At the HSE06 hybrid DFT level, ordered ScSb0.5P0.5 in P63/mmc, hexagonal shows an enthalpy of formation of -1.4 eV atom⁻¹.

At the AM05 level, Sr2Ag2AsPO8 in Amm2 (remark: doubtful: it includes the strain energy of another functional's geometry) shows an enthalpy of formation of -1.8 eV atom⁻¹.

According to RPA@r²SCAN, NiIr in R-3m, rhombohedral has an enthalpy of formation of 0.0 eV atom⁻¹.

At the DFT-LDA level, InAg5 in R32, rhombohedral shows an enthalpy of formation of -0.1 eV atom⁻¹.

According to r2SCAN meta-GGA, ZnCuAgSiTe4 in I-4, tetragonal has an enthalpy of formation of -0.2 eV atom⁻¹.

At the r2SCAN meta-GGA level, GeIrF6 in R-3, rhombohedral shows an enthalpy of formation of -1.8 eV atom⁻¹.

According to optB88-vdW, GaAgRhMg in F-43m, cubic has an enthalpy of formation of -0.4 eV atom⁻¹.

According to LAK, RuZrC in P-62m, hexagonal (remark: doubtful: it includes the strain energy of another functional's geometry) has an enthalpy of formation of -0.3 eV atom⁻¹.

In experiments on PbC2N2S2 (C2/c), the formation enthalpy is 115.06 kJ/mol. According to optB88-vdW, PbC2N2S2 in P-1, triclinic (remark: doubtful: it includes the strain energy of another functional's geometry) has an enthalpy of formation of 0.0 eV atom⁻¹.

At the DFT (PBEsol) level, AlCo2Si2 in P-3m1, trigonal shows an enthalpy of formation of -0.6 eV atom⁻¹.

At the DFT (PBEsol) level, Ni2WTa3 in Fmm2, orthorhombic shows an enthalpy of formation of -0.2 eV atom⁻¹.

At the r2SCAN meta-GGA level, Al8NP7 in P-4m2, tetragonal shows an enthalpy of formation of -0.8 eV atom⁻¹.